First-principles data

| compound | space group | system | functional | (0/−) acceptor level above the valence band [eV] | (0/−) acceptor level below the conduction band [eV] |
|---|---|---|---|---|---|
| 3R-MoS2 | R3m | B on S's site, on the 3a site with 3 Mo neighbours at a mean 2.40 Å | DD-RSH-CAM + a hydrogenic model with r²SCAN's band mass | 0.08 | 1.24 |